VMoN (P4/nmm), (100) surface, 5.8 Å film | vdW-DF2 | work function 4.39 eV